Calculated properties

We ran DFT (r2SCAN) on Ga₁₁ZnTi₄ (#99) and found that its K_0 is 112 GPa. We ran DFT (r2SCAN) on ScNbNi2Sn2 (R3m) and found that its K_0 is 129 GPa. We ran r2SCAN+rVV10 on Y2O2(O2) (C2/m) and found that its K_0 is 148 GPa. We ran DFT (r2SCAN) on LaMg6Ga2 (P4/mmm) and found that its K_0 is 49 GPa. We ran DFT (r2SCAN) on PtEr (#62) and found that its K_0 is 118 GPa. When RhBO₃ (#167) is calculated with DFT (r2SCAN), the K_0 is 231 GPa. We ran DFT (r2SCAN) on Gd₂O₃ (#206) and found that its K_0 is 142 GPa. Measurements on it find a bulk modulus of 188 GPa (cubic C-type, pressure derivative fixed at 4). When Ag₂GeS₃ (#36) is calculated with r2SCAN+rVV10, the K_0 is 58 GPa. We ran DFT (r2SCAN) on TiFeGe2 (Pbam) and found that its K_0 is 134 GPa. We ran r2SCAN+rVV10 on Zn₃Tl₂F₈ (#166) and found that its K_0 is 42 GPa. We ran r2SCAN+rVV10 on Sr3Ir (R-3) and found that its K_0 is 16 GPa. We ran DFT (r2SCAN) on TiCuSi (Pnma) and found that its K_0 is 161 GPa.